## cubic BN, interstitial N (N(i)), charge 0, spin 1/2, about D2 symmetry, nucleus: B with 4 N at 1.56 to 1.58 Å, 2.87 Å from the atom with the most spin, mean of 4 alike
HSE results
remark: in a test radical the isotropic part was over 25% off the all-electron value
a_iso(¹¹B): -0.37 MHz
dipolar hyperfine coupling T of ¹¹B (A∥ = a_iso + 2T): 0.71 MHz

## alpha-quartz SiO2, Ge–B defect pair (Ge(Si)–B(Si)), charge +1, spin 1, about C1 symmetry, nucleus: B with 4 O at 1.41 to 1.46 Å, part of the defect, 1.46 Å from the atom with the most spin
PBEsol on HSE06 geometries results
remark: HSE06, which gave the structure, may spread the hole too far
a_iso(¹¹B): -12.3 MHz
dipolar hyperfine coupling T of ¹¹B (A∥ = a_iso + 2T): 1.05 MHz
C_Q(¹¹B): -0.52 MHz
spin density integrated over the atom's Voronoi cell: -0.020 electrons